Calculated properties

Ba2HgO6Te (space group C2/m) by r2SCAN -> r2SCAN-calculated ε_inf 4.62
S2Si (space group Fdd2) by r2SCAN -> r2SCAN-calculated ε_inf 4.38
LuCuSe2 (space group P3m1) by r2SCAN -> r2SCAN-calculated ε_inf 8.55
Ca2Sn3SrTe6 (space group P-3m1) by r2SCAN -> r2SCAN-calculated ε_inf 11.03
LuAu3O6 (space group P-3m1) by r2SCAN -> r2SCAN-calculated ε_inf 5.81
GeNa2O3 (space group Cmc21) by r2SCAN -> r2SCAN-calculated ε_inf 2.58
HgPtS2 (space group P21/c) by r2SCAN -> r2SCAN-calculated ε_inf 10.15
alpha-PbO2-type SnO2 (space group Pbcn) by r2SCAN -> r2SCAN-calculated ε_inf 4.21 [expt.: SnO2 (rutile, P42/mnm): electronic permittivity 3.9]